Computed values

According to EAM (force field), the (11-20) face of NiAgCu4Al2 [R3m, no. 160] (8.3 Å thick film) has a surface energy γ of 1.3 J m-2. According to HSE, the (10-10) face of YNi4Ga2Al [R-3m, no. 166] (3.5 Å thick film) (remark: doubtful: it includes the strain energy of another functional's geometry) has a surface energy γ of 1.7 J m-2. At the vdW-DF2 level, the (010) surface of Cd2ZnTe3 [Cc] (20.2 Å film) (remark: doubtful: it includes the strain energy of another functional's geometry) shows a surface energy γ of 0.3 J m-2. According to r²SCAN, the (1 1 0) face of Sc3AgIn2 [P4/mmm, no. 123] (4.7 Å thick film) has a surface energy γ of 1.1 J m-2.